At the DFT (PBEsol) level, Sr2PdSiC6 (R3m, #160) shows a magnetic moment per atom of 0.00 μ_B/atom.

At the DFT (r2SCAN) level, LiCaTaS4 (Pnma, #62) shows an E_form of -1.57 eV/atom.